[r2SCAN meta-GGA] SrMg3Ag2 (P6/mmm, #191): atomic volume = 24.2 Å^3/atom